DFT results

Compound; System; Theory; Remark; Result
In-Zn-O in the amorphous phase (In:Zn at. ratio 1:1); "In atom (neighbours O at 2.11, 2.11, 2.18 and 2.20 Å; H at 1.86 Å; nearest metal Zn at 3.03 Å; 1.86 Å from the defect) at an O vacancy holding one H (charge +1; as H on metal; the missing O was bonded to 2 In and 1 Zn; nearest metals Zn at 1.9 Å, In at 1.9 Å, In at 2.1 Å, Zn at 3.4 Å and Zn at 3.5 Å)"; LAK ΔSCF on r²SCAN geometries; "not checked against measurements; a learned potential made the glass; without the cell's charged background, about 0.2 eV higher per unit of positive charge"; In 3d core-level binding energy shift relative to the In average in the defect-free film 0.33 eV
interstitial carbon at the asymmetric 35.4° Σ27 grain boundary (1 -4 1)/(-11 -4 5) in face-centred cubic rhodium; site 41 of 129, sorted from most to least stable with an ML potential, 1.09 solute atoms nm⁻²; LAK + Landauer transport; the same calculation in r2SCAN missed its lab check on pure metals' clean boundaries; "added area-specific resistance vs. the undoped boundary 0.026 fΩ m²; RA product 0.458 fΩ m²; average probability that an electron coming from the (1 -4 1) grain is reflected 52.4 %; average probability that an electron coming from the (-11 -4 5) grain is reflected 51.9 %; Landauer conductance per unit area 1.138 ×10¹⁵ S/m²"
hydroxylated (101) surface of α-cristobalite SiO2, 4.9 OH nm⁻², all single silanols; "reaction O-SiH2(NEt2)* + O → O-SiH(NEt2)* + OH (hydrogen abstraction by a radical; following O-H* + SiH2(NEt2)2 → O-SiH2(NEt2)* + HNEt2; the grafted Si is bonded to one O of the surface), A = 1.63 nm² per surface cell"; r²SCAN+rVV10; the saddle may be that of another motion; "d(O–H) at the TS (bond formed) 2.37 angstrom; transition-state interatomic distance of the Si–H bond broken in the reaction 1.49 angstrom; lower bound on the imaginary frequency of the transition state 41 cm-1"
aluminium oxide (Al2O3); O PKA, corundum structure, PKA coordinated by 4 Al, 190-atom supercell at 0 K, recoil direction [-0.2 -0.8 1 -0.17], 61° from the direction to a bonded neighbor, impact parameter 0.9 Å with the Al atom 3.1 Å ahead, single trajectory, PKA energy 24.8 eV; r2SCAN; not checked against measurements; excess energy of the relaxed damaged cell over the undamaged cell 11.40 eV
N on O's site in amorphous In-Ga-Zn oxide (In:Ga:Zn = 10:1:1); charge +1, as N bonded to an O, with O bonded to In at 2.13 Å, In at 2.20 Å, and N bonded to In at 2.15 Å, In at 2.16 Å, In at 2.20 Å; r2SCAN; a learned potential made the glass; "O-N bond length 1.566 angstrom; highest harmonic wavenumber of the defect with the host atoms frozen 726 cm-1; Bader effective charge of that O -0.91 e; Bader effective charge of that N -0.89 e"
amorphous HfO2 with 6.7 OH per nm²; "reaction O-H* + Hf(OtBu)4 → O-Hf(OtBu)3* + tBuOH (Hf(OtBu)4 = tetrakis(tert-butoxo)hafnium) at a full inhibitor layer of butylphosphonic acid (bound by BuPO3H2 + OH* → PC4H10O3* + H2O; 3.3 per nm²), less one molecule per cell,, 1.19 nm² cell"; HSE06-D3(BJ)//r²SCAN+rVV10; "not checked against measurements; a surface atom is drawn up, over an unknown barrier; one patch of a glass that a learned potential made; the separated products may be too high"; overall energy change of reaction from isolated reactants to isolated products 0.15 eV
GaMe3 adsorbed on bare Si0.5Ge0.5(100), with buckled dimers (p(2×2)); coverage 0.82 per nm², reacted: split into GaC2H6 (on Ge) and CH3 (on Si), 1 Ga-C bond opened; r²SCAN+rVV10; one random arrangement of the alloy; "shortest interfacial Ga-Ge bond, adsorbate Ga to substrate Ge 2.42 angstrom; shortest interfacial C-Si bond, adsorbate C to substrate Si 1.88 angstrom"
P-substituted 2H-MoSe2 (P63/mmc, 1.56% of Se replaced, N_P = 5.0×10²⁰ cm⁻³); layered bulk crystal, periodic neutral dopants, pristine r2SCAN+rVV10 cell, no SOC; r²SCAN on r²SCAN+rVV10 geometries; not checked against measurements; "valence-band shift ΔE_v relative to the undoped crystal, aligned at the host cores 0.083 eV; remaining spectral weight at the top of the valence band 91 %; P-projected weight of the valence-band edge 3.8 %; energy shift of the bottom of the conduction band on doping, with the cores of the host atoms lined up 0.023 eV; spectral weight retained by the conduction band edge 99 %; proportion of the CBM wavefunction residing on P 0.2 %"
an isolated pair of neutral Ar and Bi atoms; lowest electronic state found, spin-unrestricted; scalar-relativistic LDA; unlike r2SCAN's; net number of unpaired spins at a separation of 0.5 Å 1
gas-phase dissociative ionization e⁻ + SiH2Et2 → SiH2Et⁺ + C2H5 + 2 e⁻; -; PBE0-D3(BJ)//ωB97X-D3(BJ); not checked against measurements; thermochemical threshold at 0 K 10.57 eV
clean (110) surface of molybdenum; "reaction toluidine → C7H8N* + H* (by C-H scission; toluidine = p-toluidine), A = 1.12 nm² per cell"; rev-vdW-DF2//r²SCAN+rVV10; r2SCAN+rVV10 missed its lab check on barriers; "barrier height measured from the adsorbed state 0.51 eV; transition-state energy relative to the separated reactants -2.73 eV"
amorphous InGaZnO_x (In/Ga/Zn molar ratio 3/1/1); O atom (bonded to 4 In at 2.13 to 2.19 Å), defect-free, melt-quenched sample 1; HSE06 on r²SCAN geometries; "such values missed their lab check; a learned potential made the glass"; ¹⁷O quadrupole coupling C_Q (eQV_zz/h) 2.43 MHz